Simulation summary

Cs2AuCdI (P4/nmm, No. 129), under an applied pressure of 2 GPa | PET-OMat-S (machine-learned potential) | volume per atom 39.5 Å^3/atom
RuRhZnSn (F-43m, No. 216) | HSE06 (remark: doubtful: differences from other cells or methods may come from unequal k-meshes, smearings or other settings) | lowest zone-center optical phonon frequency (negative if imaginary) 186.8 cm-1
Na2CdSe2 (P3m1, No. 156) | PET-OMAD-S (machine-learned potential) | E_form -0.84 eV/atom
ZnGaAlS4 (I-4, No. 82) | SevenNet-0 (machine-learned potential) | volume per atom 21.6 Å^3/atom
Sc2Cu3Zn (P-3m1, No. 164), fixed Sc2Ir3Zn cell | r²SCAN | product of resistivity and electron mean free path along the c direction 9.040 10⁻¹⁶ Ω m²
LiIrTe2 (R-3m) | MACE-MPA-0 (machine-learned potential) | G_VRH 15.35 GPa | VRH Young's modulus 41.30 GPa | elastic stiffness coefficient c11 101.1 GPa | elastic stiffness coefficient c12 42.93 GPa | elastic stiffness coefficient c13 24.33 GPa | elastic stiffness coefficient c33 49.27 GPa
SiSH2 (Cm, No. 8) | r²SCAN+rVV10 | volume per atom 17.7 Å^3/atom
Ta2CrRu (P4/mmm, No. 123) | BEEF-vdW | volume per atom 15.4 Å^3/atom
TiGeSi2O8 (Immm, No. 71) | r²SCAN (remark: without LO-TO splitting) | highest optical phonon frequency at Γ 909 cm-1
SrPdMnGe2 (F222, No. 22) | GGA-PBEsol | a-axis lattice constant 6.014 Å | lattice parameter b 6.020 Å | unit-cell parameter c 10.51 Å | volumetric mass density 6.881 g/cc | ⟨d_NN⟩ 2.650 Å | mean separation ⟨d⟩ between germanium and its 5 closest neighbors 2.525 Å
Sr3CuAg2As3 (R32, No. 155) | r²SCAN | volume per atom 24.4 Å^3/atom
Mn3CuN (P-4m2, No. 115) | optB88-vdW | net spin moment 0.00 μB/atom
Co2Sn3 (P-3m1, No. 164) | LDA | volume per atom 16.9 Å^3/atom
Ti4RuPd (P4/mmm, No. 123) | HSE06 | elastic stiffness coefficient c33 220.6 GPa | elastic stiffness coefficient c44 93.66 GPa | Poisson's ratio (Hill) 0.286 | v_L (polycrystal) 6.256 km s⁻¹ | v_t (polycrystal) 3.424 km s⁻¹ | Debye temperature Θ_D from the average sound velocity 456.9 K
KSnS3 (P-1, No. 2), -3% (001) biaxial strain | GGA-PBEsol | lowest zone-center optical phonon frequency (negative if imaginary) 62.18 cm-1
TiRu (Cmmm, No. 65) | HSE06 | N(E) within ~0.4 eV of E_F 0.593 states/eV per atom